crystal & space group & system & functional & remark & result \\
\hline
the gas-phase reaction AlEt2Cl + H2O → AlEt2(OH) + HCl & - & - & transition-state theory on CCSD(T)//ωB97M-V & not checked against measurements; the saddle lies below the separated products; the reactants first form a complex; the barrier from the reactants' complex may be much higher & log10 of the rate per molecule in s⁻¹ under 100 Pa of the co-reactant (200 °C) 2.1; log10 of the rate per molecule in s⁻¹ under 100 Pa of the co-reactant (300 °C) 2.2; log10 of the rate per molecule in s⁻¹ under 100 Pa of the co-reactant (400 °C) 2.3 \\
clean Pt(111) surface & - & one impact of a neutral 4 eV Xe atom, incident at 45° from the normal, on a line that passes 1.40 Å from Pt at the top and 1.12 Å from Pt at the top, slab at 0 K & r2SCAN molecular dynamics & one trajectory, not a mean & greatest depth of the Xe (below the host's highest atom, negative above it) -1.94 Å; closest approach of the projectile to any Pt atom 2.45 Å; greatest recoil energy of any of the slab's Pt atoms 0.30 eV \\
formation of [Sn(HO₂)(OH)₃(H₂O)₂] and H₂O from [Sn(OH)₄(H₂O)₂] and H₂O₂ in aqueous solution & - & ligand, in any protonation state: peroxide & PBE0-D3(BJ)/SMD//B3LYP-D4 with no outer waters & not checked against measurements, and ωB97M-V/SMD's mean absolute error on binding constants is 8.1 log units & log10 of the equilibrium constant at 25 °C -0.9 \\
α-cristobalite SiO2(101) with 4.9 Si-H per nm² & - & surface Si atom (bonded to H and 3 O; 0.5 Å below the surface's top heavy atom; one of 4 alike) & HSE06 ΔSCF on r2SCAN+rVV10 geometries & its lab check passed, but had no case like this & core-level Si 2p3/2 binding energy (from the vacuum level, calibrated to one measured line) 107.99 eV; core-level Si 2p3/2 binding-energy shift (relative to the substrate's own line) -0.36 eV \\
the gas-phase dissociative electron attachment e⁻ + MoMeCl4 → MoCl4⁻ + CH3 & - & - & r2SCAN-D4//ωB97X-D3(BJ) & not checked against measurements & thermochemical threshold energy at 0 K -1.55 eV \\
the reaction IrCl3* + BH2* → IrCl2* + BH2Cl* on Ir(111) & - & - & optB88-vdW//rev-vdW-DF2 & this method puts whole depositions too far uphill; a bond is so stretched that an adsorbate may be little more than its pieces & reaction energy (each species adsorbed separately) -0.18 eV \\
second transition state in the aqueous cleavage of the Si-N bond of Si(NH2)2(OH)-NHSiH3 (a cluster model of silicon nitride) by HF with HCl & - & 3 further explicit waters, etchant at 1 mol/L, its parts already together, associative path; at this point: Si-O forms & B3LYP-D4/C-PCM & the vibrations don't confirm a saddle & Si-N distance (bond to the leaving group) 1.724 Å; magnitude of the imaginary frequency 18 cm-1; Si-O distance (forming bond) 2.722 Å; angle between the forming bond and the bond to the leaving group 173 degrees \\
the aqueous cleavage of the Si-O bond of Si(CH2NH2)(OH)2-OSiH3 (a cluster model of a low-k film or a silane's monolayer) by acid hydrolysis with H3O⁺ & - & 3 further explicit waters, etchant at 1 mol/L, associative path & PBE0-D3(BJ)/SMD//B3LYP-D4 & this method missed its lab check & Gibbs energy barrier at 25 °C (largest rise from the reactants or any minimum reached first) 69.4 kJ/mol; log10 of the Eyring rate per bond in s⁻¹ (25 °C, 1 mol/L of etchant) 0.6 \\
amorphous In-Ga-Zn oxide (In:Ga:Zn = 1:3:6) & - & Zn atom (neighbours O at 1.96, 2.00 and 2.12 Å; H at 1.57 Å; nearest metal Zn at 2.73 Å; 1.57 Å from the defect) at an O vacancy holding two H (charge 0; as two H on metals; the missing O was bonded to 1 Ga and 3 Zn; nearest metals Zn at 2.0 Å, Zn at 2.1 Å, Ga at 2.6 Å, Zn at 2.8 Å and Zn at 3.3 Å) & r²SCAN & not checked against measurements; a learned potential made the glass; with the core hole its sign may differ & initial-state Zn 1s binding-energy shift (relative to its element's mean in the defect-free film) 1.14 eV; initial-state Zn 1s binding-energy shift (relative to the same atom without the defect) 0.75 eV \\
gas-phase reaction SnMe3(vinyl) → SnHMe3 + C2H2 & - & - & PBE0-D3(BJ) & - & magnitude of the transition state's imaginary frequency 304 cm-1; C-H distance in the transition state (breaking bond) 1.261 Å; Sn-C distance in the transition state (breaking bond) 3.329 Å; Sn-H distance in the transition state (forming bond) 1.924 Å \\
an SnS-type monolayer of SnTe & - & at +4% biaxial strain, in a form with no polar shift, on the polar form's lattice & r2SCAN+rVV10 & not checked against measurements & energy relative to the polar form 95.93 meV per 4-atom cell \\
organosilicate glass (SiCOH) with CH3/Si = 1/3 (Si₃₀C₁₀O₅₅H₃₀ model) & - & one CO molecule, at one cell's bottleneck, centred 1.78 Å from the nearest atom of the undisturbed glass, closest contact O to H 2.46 Å, at the transition state & r2SCAN+rVV10 & the glass is a bond-switching model; the gas only turns or shifts at the saddle; the top is approximate, as no saddle converged & Bader charge of the molecule -0.01 e; bond length in the molecule 1.137 Å; largest displacement of an atom of the glass 1.56 Å; strain energy of the glass 0.11 eV \\
B2 NiAl & - & r2SCAN structure & LAK + Boltzmann transport with a constant mean free path & the same calculation in r2SCAN missed its lab check & ordinary weak-field Hall coefficient at 295 K (negative if electron-like) 0.625 ×10⁻¹⁰ m³/C \\
the gas-phase reaction Mo(CO)5(thf) → Mo(CO)5 + THF & - & thf: tetrahydrofuran & r2SCAN-D4//PBE0-D3(BJ) & this method missed its lab check & bond dissociation enthalpy at 298 K 106.3 kJ/mol \\
first intermediate in the aqueous cleavage of the B-O bond of BF2-OSi(OH)3 (a cluster model of borosilicate glass) by acid hydrolysis with H3O⁺ & - & 3 further explicit waters, etchant at 1 mol/L, associative path; at this point: adduct & ωB97M-V/SMD//B3LYP-D4 & - & B-O Wiberg bond order (bond to the leaving group) 0.81; intrinsic atomic orbital charge on the central B 1.05 e; intrinsic atomic orbital charge on the leaving O -0.91 e \\
gas-phase ion-pair formation e⁻ + SiH(NHtBu)2 → SiH(NHtBu)⁻ + NHtBu⁺ (rearranged) + e⁻ & - & - & ωB97M-V//ωB97X-D3(BJ) & not checked against measurements & thermochemical threshold energy at 0 K 7.36 eV \\
C₂H₄(ads) on Si-terminated TiSi₂(111), C54 phase & - & - & RPBE//rev-vdW-DF2 & the same calculation in rev-vdW-DF2 missed its lab check & adsorption energy (negative if bound) -0.13 eV; formation energy (against CH4(g) and H2(g)) 2.29 eV \\
gaseous Ir(acac)3⁺ & - & cation of: tris(acetylacetonato)iridium & ωB97M-V//ωB97X-D3(BJ) & - & ground-state spin multiplicity 2 \\
a-Si₃N₄ with 4.3 NH₂/nm² and 4.3 NH/nm² & - & MoO2Cl2 adsorbed on a full inhibitor layer of acetic acid (bound by AcOH + NH2* → C2H3O2* + NH3; 4.3 per nm²), less one molecule per cell,, 1.16 nm² cell & ωB97M-V//r2SCAN+rVV10 & not checked against measurements; one patch of a glass that a learned potential made; the slab has a lower form & molecular adsorption energy (negative if bound) -1.38 eV \\
tetragonal GeO₂ & - & vacancy–As defect pair (V_Ge–As_Ge), in its lowest form at each charge & DD-r2SCAN & not checked against measurements & lowest principal value of the elastic dipole (positive if it expands the crystal) (charge -3, Fermi level at the valence band top) 3.3 eV; middle principal value of the elastic dipole (positive if it expands the crystal) (charge -3, Fermi level at the valence band top) 9.0 eV; highest principal value of the elastic dipole (positive if it expands the crystal) (charge -3, Fermi level at the valence band top) 13.0 eV \\
gas-phase dissociation MoMe(CO)3⁺ → MoMe(CO)2⁺ + CO & - & - & ωB97M-V//ωB97X-D3(BJ) & not checked against measurements & dissociation energy at 0 K 1.39 eV \\
wurtzite AlN with Zn on 8.33% of the cation sites and Si on 8.33% of the cation sites & - & (0001) film at -3% biaxial strain, one quasi-random Al40Zn4Si4N48 cell & DFT-LDA & not checked against measurements & static permittivity perpendicular to c (at fixed strain) 8.05; static permittivity along c (at fixed strain) 9.41 \\
amorphous In-Ga-Zn oxide (In:Ga:Zn = 10:1:1) & - & O atom (bonded to 3 In; 3.13 Å from the defect) at an O vacancy holding one H (charge +1; as H on metal; the missing O was bonded to 4 In; nearest metals In at 2.2 Å, In at 2.2 Å, In at 2.3 Å, In at 2.3 Å and In at 3.4 Å) & HSE06 on r2SCAN geometries & such values missed their lab check; a learned potential made the glass & quadrupole coupling C_Q of ¹⁷O 2.77 MHz \\
In-substituted Nb(110) (one host atom replaced in the top layer) & - & - & rev-vdW-DF2 & this method missed its lab check on pure metals & substitution energy (In taken from gaseous InH3 minus 3/2 H2, Nb returned to solid Nb) -3.11 eV; segregation energy (from the like site 4.6 Å deep, negative if this site is favored) -0.86 eV \\
Σ89 (850)[001] symmetric tilt grain boundary in fcc Al & - & - & RPBE & not checked against measurements & work of separation 1.41 J/m² \\
perovskite modification of SrZrO₃ & - & stress-free, space group Pnma & GGA-PBEsol & not checked against measurements & lowest zone-center optical phonon (20-atom cell, no LO-TO splitting) 93 cm-1; highest zone-center optical phonon (20-atom cell, no LO-TO splitting) 776 cm-1 \\
ZrSiO₄ & I4₁/amd & Zr-site vacancy (V_Zr), in its lowest form at each charge & HSE & a doubtful state; not checked against measurements & transition level above valence band (-2/-4) 2.08 eV \\
Al2Ti & Cmmm & 0.2 at.% excess Ti, with the a axis shorter than b & r2SCAN + transition-state theory with r2SCAN vibrations & this method missed its lab check on diffusion in compounds; uses lower magnetic states in which it wasn't relaxed; a lower path may exist & Arrhenius activation energy at 300 °C of the net-transport (not tracer) diffusivity of whole formula units (along c) 2.65 eV; log10 of the net-transport (not tracer) diffusivity of whole formula units in cm²/s at 100 °C (along c) -39.5; log10 of the net-transport (not tracer) diffusivity of whole formula units in cm²/s at 300 °C (along c) -27.0; log10 of the net-transport (not tracer) diffusivity of whole formula units in cm²/s at 400 °C (along c) -23.5; prefactor of the net-transport (not tracer) diffusivity of whole formula units (along c) 0.0002 cm²/s; activation volume of the net-transport (not tracer) diffusivity of whole formula units (along c) 0.87 atomic volumes \\
the gas-phase dissociation AsF → As + F & - & - & B2GP-PLYP-D3(BJ)//ωB97X-D3(BJ) & not checked against measurements & bond dissociation energy at 0 K 4.17 eV \\
SiH₂Br₂ adsorbate on the Si termination of HfSi(210) (axis convention b < c < a) & - & - & detailed balance with unit sticking on rev-vdW-DF2 & this method missed its lab check on binding energies; some starts fell apart, so it may be short-lived & log10 of the desorption rate constant in s⁻¹ (200 °C) -4.3; log10 of the desorption rate constant in s⁻¹ (300 °C) -0.7; log10 of the desorption rate constant in s⁻¹ (400 °C) 1.8 \\
wurtzite AlN & - & interstitial H (Hᵢ), charge 0, spin 1/2, about C3v symmetry, nucleus: Al with 4 N at 1.88 to 1.90 Å, 3.96 Å from the atom with the most spin, mean of 3 alike & HSE & this charge is never the stable one & quadrupole coupling eQVzz/h of ²⁷Al 1.76 MHz; field-gradient asymmetry η 0.26; net spin on the atom (in its Voronoi cell) 0.011 electrons; net s spin on the atom (in its PAW sphere) 0.003 electrons; net p spin on the atom (in its PAW sphere) 0.006 electrons; net d spin on the atom (in its PAW sphere) 0.002 electrons \\
sinoite (Si₂N₂O) & - & P incorporated on the Si sublattice (P_Si), charge -1, atom: P with 1 O at 1.61 Å and 2 N at 1.76 to 1.78 Å, part of the defect & HSE06 ΔSCF on r2SCAN geometries & such values missed their lab check, which had only other elements & core-level P 2p binding-energy shift (relative to P on Si's site at charge +1) -3.90 eV \\